Compound, Symmetry, System, Functional, Smallest-magnitude principal value of the ¹³C hyperfine tensor [MHz], Middle principal component of the carbon-13 HFC tensor (ordered by magnitude) [MHz], Largest-magnitude principal component of the carbon-13 HFC tensor [MHz], Core-polarization contribution to the ¹³C isotropic hyperfine coupling constant [MHz]
C, Fd-3m, "substitutional Ni dopant, charge -2, spin 1, about C3v symmetry, nucleus: C with 3 C at 1.48 Å and 1 Ni at 1.77 Å, 1.77 Å from the atom with the most spin", HSE06, -4.26, -7.14, -7.14, 0.26
4H-CSi, -, "Cd at the Si position, 4H polytype, charge 0, spin 1, on the hexagonal site of Si, about Cs symmetry, nucleus: C with 4 Si at 1.88 to 1.89 Å, 2.89 Å from the atom with the most spin, mean of 2 alike", HSE06, 1.28, 1.37, 13.8, -4.66